Calculated properties

Sn₄CuNi (P4/mmm) by r2SCAN → D(EF) with spin-orbit interaction 0.36 per eV per atom
AlCoFe₄ (P4/mmm) by r2SCAN → ρ 7.21 g/cm^3
AlY₃N (Cmcm) by r2SCAN → distance between the nearest yttrium and nitrogen atoms 2.43 Å, distance between the nearest yttrium and aluminum atoms 3.09 Å
La₄Ge₂Bi (I-42d) by r2SCAN → net magnetization 0.1 μB per atom
NpY₂Cs₂S₆ (C2/m) by r2SCAN+rVV10 → distance between the nearest neptunium and sulfur atoms 2.71 Å, distance between the nearest yttrium and sulfur atoms 2.75 Å, distance between the nearest cesium and sulfur atoms 3.49 Å
Zr₄ON (C2/c) by HSE06 → calculated electronic band gap 0.0 eV
Al₄RuCa (Pmma) by r2SCAN (remark: metallic, and in good metals electrons carry most of the heat) → B/G 1.62, longitudinal acoustic velocity 6.25 km s⁻¹, vt 3.64 km s⁻¹, average sound speed v_avg 4.04 km s⁻¹, ΘD 453 K, amorphous limit of the lattice thermal conductivity 1.1 W/(m·K)
AuK₅O₂I₂ (Pbam) by r2SCAN+rVV10 → elastic constant C11 44.5 GPa, elastic constant C12 20.9 GPa, elastic constant C13 13.9 GPa, elastic constant C22 50.5 GPa, elastic constant C23 13.8 GPa, elastic constant C33 51.9 GPa
WIn₂O₆ (P2₁2₁2₁) by r2SCAN shifted to the HSE06 gap → n∞ 2.17, electronic part of the relative permittivity (εel) 4.71, n at 589 nm 2.25, Δn(λ → ∞) 0.039, optical birefringence at 589 nm 0.038, Abbe number 21
IrCoFeV (Pmmm) by r2SCAN → interband imaginary permittivity ε″ at 3 eV 24, interband imaginary permittivity ε″ at 5 eV 7.8
VPt6Au (P4/mmm) by r2SCAN → ΔEf -0.3 eV/atom
Sn₂CuCa₂ (C2/m) by r2SCAN → electronic DOS at the Fermi energy 0.31 per eV per atom
C₂₀H₁₄MnO₁₀ (P-1) by r2SCAN+rVV10 → volume magnetization μ0M 0.14 T
BaSr3Cu8(BO3)8 (P222) by r2SCAN+U → electron occupation of the 2p subshell per oxygen atom 5.1, band center ε_2p − E_VBM of occupied O states -3.52 eV
CoTe₆O₁₃ (P-1) by r2SCAN+U → net magnetization 0.0 μB per atom
Ga₂IrSr (Cmcm) by r2SCAN → reflectivity for light of wavelength 450 nm 44 %, reflectivity for light of wavelength 550 nm 57 %, reflectivity for light of wavelength 633 nm 59 %, reflectivity for light of wavelength 650 nm 58 %
CuBiRbBr₆ (P1) by r2SCAN+U+rVV10 → band center ε_3d − E_VBM of occupied Cu states -3.40 eV, electron occupation of the 4p subshell per bromine atom 5.5, band center ε_4p − E_VBM of occupied Br states -1.59 eV
CaRb₄Cl₆ (R-3c) by r2SCAN+rVV10 → hole effective mass in the ab plane 19 m₀, hole effective mass along c 24 m₀
C₆H₇NO₅ (P-1) by r2SCAN+rVV10 → conduction-band effective mass 11.00 m₀
CoTaWO6 (P42nm) by r2SCAN+U → avg. Bader vol. (Co) 9.1 Å3, avg. Bader vol. (Ta) 9.0 Å3, avg. Bader vol. (W) 9.7 Å3, avg. Bader vol. (O) 12.3 Å3
PtCoV₂H (P4/mmm) by r2SCAN → mean imaginary part of the interband dielectric function from 800 to 2500 nm 46
Pd₂LaSr (P2₁/m) by r2SCAN → shortest Pd–Pd bond length 2.92 Å, distance between the nearest lanthanum and palladium atoms 3.01 Å, distance between the nearest strontium and palladium atoms 3.25 Å
PtRh₂Nb (P4/mmm) by r2SCAN → K0 276 GPa
Rh₃Tl₂RbF₁₂ (R-3m) by r2SCAN → electron density-of-states effective mass 7.1 m₀, electron effective density of states (Nc) at 300 K 4.8e+20 cm^-3, energy separation to the next conduction band 0.00 eV, hole effective mass mp* 7.7 m₀, DOS effective mass m*_DOS (holes) 8.5 m₀, 300 K effective density of valence-band states NV 6.2e+20 cm^-3
Ta₄C₂PS (P-6m2) by r2SCAN → electron occupation of the 3p subshell per sulfur atom 4.6, S 3p-band center vs. EF (occupied states) -6.27 eV
CdNi2Cl6 (P-31m) by r2SCAN+U+rVV10 → distance between the nearest nickel and chlorine atoms 2.42 Å, distance between the nearest cadmium and chlorine atoms 2.61 Å
La3Au2In4 (C2/m) by r2SCAN → absorption cross section per unit volume of a small sphere in water from 400 to 700 nm 16 μm²/μm³, absorption cross section per unit volume of a small sphere in water from 700 to 1350 nm 4.2 μm²/μm³
Rh₁₂Zr₂P₇ (P-3) by r2SCAN → distance between the nearest rhodium and phosphorus atoms 2.26 Å, distance between the nearest zirconium and rhodium atoms 2.94 Å
NpCsSe₂ (P6₃/mmc) by HSE06 → calculated electronic band gap 1.3 eV
SrCsPS₄ (P2₁/m) by r2SCAN+rVV10 → V/N 28 A^3/atom
ZnCu₆Ni (P4/mmm) by r2SCAN → shear modulus μ 57.9 GPa, Young's modulus of elasticity 155 GPa, negative ratio of transverse to axial strain 0.34, ρ 9.12 g/cm^3, bulk modulus (K) 164 GPa, universal elastic anisotropy index 2.0
Cu₂NdSr₂TlO₇ (Pmm2) by HSE06 (remark: 4f levels left out) → calculated Eg^dir 2.96 eV, calculated band gap including spin-orbit coupling 2.28 eV